Calculated properties

Task: estimate the r2SCAN result for LiTaO3 (Pnma).
Answer: magnetic moment 0.00 μB per atom